| formula | space group | case | method | remark | Bader charge on Sb for defect charge state q = +2 [e] | Bader charge on Sb for defect charge state q = 0 [e] |
|---|---|---|---|---|---|---|
| indium gallium zinc oxide | R3m, #160 | Sb on the Ga site (SbGa) | r2SCAN | this charge state isn't settled | 2.99 | 2.16 |